Computed values

monoclinic CsAuSe3 in C2/c, (010) face, 13.1 Å film
functional: HISS
computed energy gap: 2.68 eV

Nb2WCu2Al4 in Cm
functional: GGA-PBEsol
remark: doubtful: the cell and its end members may not have kept one structure
energy of mixing ΔE_mix (reference states: W3Cu2Al4 and Nb3Cu2Al4, both in space group C2/m): -0.812 meV atom⁻¹

rhombohedral Zr2VSe6 in R-3, two-dimensional crystal, 1 layer
functional: HSE06+D3(BJ)
remark: doubtful
computed energy gap: 0.33 eV

orthorhombic UB2C, (001) face, 4.1 Å film
functional: HSE
N(E) within ~0.2 eV of E_F: 0.263 states/eV per atom

orthorhombic NiPtAl2O8 in Pmmm
functional: BEEF-vdW
N(E) within ~0.4 eV of E_F: 0.587 states/eV per atom

CuO in I4/m, neutral H interstitial, 32-atom cell, O-rich
functional: r²SCAN
E_form: -0.09 eV

rhombohedral Nb2WMo4 in R3m, tin substitutional on niobium (SnNb) (site 1 of 2), 1 in 8
functional: GGA-PBEsol
energy of substitution: 0.88 eV

trigonal SnGe5Se5Te in P3m1, neutral germanium-on-tellurium antisite defect (GeTe), 48-atom cell, from the pure elements
functional: HSE
remark: doubtful: it includes the strain energy of another functional's geometry
E_form: 1.20 eV

orthorhombic ordered Cd0.25Zn0.75Te in Pmm2
functional: optB88-vdW
computed energy gap: 0.96 eV

NbNiAl2 in P4/mmm, (110) surface, 4.0 Å film
functional: r²SCAN
remark: doubtful
N(E) within ~0.2 eV of E_F: 0.443 states/eV per atom

TiNbSe in P4/nmm, sheet, 1 layer
functional: r2SCAN+D3(BJ)
heat of formation: -0.79 eV per atom

orthorhombic SnGe2 in Pmm2
functional: HSE
N(E) within ~0.4 eV of E_F: 0.046 states/eV per atom

monoclinic NbMoGe4 in C2/m, rhenium substitutional on molybdenum (ReMo), 1 in 6
functional: r²SCAN
energy of substitution: 0.55 eV

Ti2CuAl4 in R3m, (11-20) surface, 5.6 Å film
functional: r²SCAN
electron work function: 3.88 eV

LaNiGe in P63/mmc, neutral La vacancy, 24-atom cell, from the pure elements
functional: PET-OMat-S (machine-learned potential)
E_form: 3.95 eV

orthorhombic MoReS4 in Pmmn, two-dimensional crystal, 1 layer
functional: rev-vdW-DF2
heat of formation: -0.66 eV per atom

Ta4Ni5Sn5 in I-4, neutral Ar interstitial, 28-atom cell
functional: vdW-DF3-opt2
computed widest DOS gap near the Fermi level E_F: 0.376 eV
computed highest occupied to lowest unoccupied eigenvalue gap: 0.376 eV

double perovskite Ca2ScOsO6
functional: HISS
remark: not the ground state
computed energy gap: 2.78 eV

monoclinic ordered CdSe0.625Te0.375 in Pm, neutral tellurium-on-selenium antisite defect (TeSe) (site 2 of 5), 32-atom cell
functional: r²SCAN
mean outward relaxation of the nearest neighbours around the defect: 0.128 Å
maximum atomic displacement in the host lattice: 0.166 Å

Zr3TiN4 in I4/mmm, (100) surface, 11.2 Å film
functional: r2SCAN+SOC
computed energy gap: 0.00 eV

trigonal ordered In0.875Ga0.125Se0.75S0.25 in P3m1, lead substitutional on indium (PbIn) (site 2 of 7), 1 in 21
functional: HSE06+D3(BJ)
computed highest occupied to lowest unoccupied eigenvalue gap: 0.389 eV
total spin magnetic moment of the cell: 1 μB
largest atomic spin magnetic moment: 0.124 μB

D019 MoCo3, indium substitutional on molybdenum (InMo), 1 in 6
functional: PET-OMat-S (machine-learned potential)
energy of substitution: 1.27 eV

trigonal Y3PdZn3Ge2 in P31m, neutral vacant yttrium site (VY), 54-atom cell
functional: mBEEF
N(E) within ~0.4 eV of E_F: 0.388 states/eV per atom

WMo3S4Te4 in Pmm2, neutral Te vacancy (next to 2 Mo and 1 W), 24-atom cell, from the pure elements
functional: rVV10
E_form: 2.50 eV